According to DFT-r2SCAN, a tellurium dopant on an iodine site (site 2 of 2) in a sheet of Bi$_2$I$_2$SSe (substitution level 1/12) (remark: doubtful) has a CBM depth below vacuum of 6.1 eV.
At the DFT-r2SCAN level, a (100)-oriented surface of ordered Ga$_{0.6}$Al$_{0.4}$As (I-4m2, No. 119) (4.0 Å thick film) shows a CBM depth below vacuum of 3.6 eV.
According to DFT-PBEsol, a (010)-oriented surface of AsLiSr (Pnma, No. 62) (9.0 Å thick film) has a CBM depth below vacuum of 2.1 eV.
According to optPBE-vdW, a (110)-oriented surface of ordered Ba$_{0.5}$Ca$_{1.5}$Ge (Pmc2$_1$, No. 26) (8.6 Å thick film) has a CBM depth below vacuum of 2.6 eV.